Task: estimate the PBEsol on r2SCAN geometries result for a recoiling S atom in Mo1 S2 (2H phase, Mo coordination 3, 150 atoms, 0 K, r2SCAN+rVV10 a and c, recoil ~3° from the direction of one bond, toward the neighbour, 3° from the nearest bond, polar angle 47° from c, impact parameter 0.1 Å relative to the Mo atom 2.4 Å ahead, one trajectory, recoil energy 24.8 eV) (remark: not checked against measurements).
Answer: potential energy over the perfect crystal's (at the trajectory's highest frame) 18.22 eV